crystal & space group & system & theory & remark & highest-frequency Γ mode without LO–TO splitting [cm⁻¹] \\
\hline
YInSc2O6 & R32 & - & SevenNet-0 (machine-learned potential) & without LO-TO splitting & 634 \\
AgHf$_2$ & No. 139 & - & CHGNet 0.3.0 (machine-learned potential) & doubtful: it relaxed to a cell whose proportions differ from the given one's by over 8%; without LO-TO splitting & 126 \\
trigonal GST-147 & - & - & r2SCAN+rVV10 & without LO-TO splitting & 175 \\
ScInO3 & R32 & - & SevenNet-l3i5 (machine-learned potential) & without LO-TO splitting & 588 \\
Ti$_2$CSn & No. 194 & fixed Hf$_2$CSn cell & PBE & without LO-TO splitting & 509 \\
NbYPb$_2$O$_6$ & No. 225 & - & PBEsol & without LO-TO splitting & 838 \\
TiHfMn$_2$O$_6$ & No. 146 & - & SevenNet-0 (machine-learned potential) & without LO-TO splitting & 619 \\
Cu$_2$Mg & No. 227 & pressurized to 10 GPa & RPBE & without LO-TO splitting & 345 \\